DFT results

compound, symmetry, functional, result, lab value
LaSbS, Pnma, DFT (r2SCAN), total magnetic moment per atom 0.00 Bohr magnetons per atom, -
hexagonal VSi2, -, revTPSS, density 4.77 g/cm^3; density of states at the Fermi level 0.68 per eV per atom, density 4.63 g/cm³ (C40)